DFT results

TASK predicts that nitrogen substituting for oxygen together with added fluorine near the amorphous SiO2/amorphous InGaZnO4 interface (at a depth of 6.5 Å in amorphous InGaZnO4 from interface 1) (remark: one site in one model; a metastable level in HSE06; includes a wider rearrangement of the stack; an unsure charge correction; the same calculation in HSE06 missed its lab check) has an ε(+6/+5) − E_VBM, a-InGaZnO4 of 1.02 eV.